DFT results

Task: estimate the r2SCAN+rVV10 result for In2MgPo4 [#121].
Answer: calculated bandgap energy 0.3 eV

Q: What does r2SCAN+rVV10 give for junitoite (CaZn2Si2O7·H2O)?
A: The net spin moment is 0.0 Bohr magnetons per atom.

Q: What does DD-RSH-CAM with spin-orbit coupling give for Hg2CaI2 [#164]?
A: The calculated minimum direct energy gap less the fundamental gap with the dielectric-dependent range-separated hybrid DD-RSH-CAM is 1.01 eV.

Q: What does r2SCAN+U+rVV10 give for FeBr2 [#58]?
A: The mass per unit volume is 4.86 g/cm^3.
Measurements on FeBr2 (P-3m1) find a density of 4.636 g/cm³ (298 K).

Task: estimate the DFT-HSE06 result for beta-Mg3As2.
Answer: calculated minimum direct energy gap 1.73 eV
Experimentally, Mg3As2 (cubic, Ia-3) has a band gap of 2.6 eV.

Q: What does DFT-r2SCAN give for Ru2LaCsO7 [#123]?
A: The largest site-resolved magnetic moment is 1.19 μ_B, the saturation magnetic polarisation Js is 0.00 T and the energy of the lowest non-ferromagnetic order relative to the ferromagnetic state is -56 meV per magnetic atom.

Task: estimate the r2SCANh result for BaGe2S5 [#5].
Answer: formation enthalpy -1.0 eV per atom

Q: What does DFT-PBE give for Sn4SrNa2 [#15]?
A: The mass per unit volume is 4.67 g/cm^3, the decomposition energy (negative if stable) is -1 meV atom⁻¹, the energy of cohesion is 2.71 eV per atom and the density of states at the Fermi energy is 0.16 per eV per atom.

Q: What does DFT-r2SCAN give for YCu2As2 [I4/mmm]?
A: The net spin moment is 0.0 Bohr magnetons per atom.

Task: estimate the DFT-r2SCAN result for NaPS3 [#11].
Answer: net spin moment 0.0 Bohr magnetons per atom

Task: estimate the DFT-r2SCAN result for RhAsTe [Pmn21].
Answer: net spin moment 0.0 Bohr magnetons per atom

Task: estimate the DFT-r2SCAN result for ZnSr2As2 [#59].
Answer: calculated minimum direct energy gap 0.48 eV